Q: What does r2SCAN+rVV10 with HSE06 band edges give for a HfMo2 (100) contact on GdTaO4 (001) (remark: this method failed a lab check: a barrier's change between two metals on one substrate; 4f levels left out)?
A: The electron barrier is 1.38 eV and the hole barrier is 4.22 eV.

Q: What does r2SCAN+rVV10 with HSE06 band edges give for a Fe4N (110) contact on HgCdTe2 (100) [zincblende (110)] (remark: this method failed a lab check: a barrier's change between two metals on one substrate)?
A: The electron barrier is -0.31 eV and the hole barrier is 0.74 eV.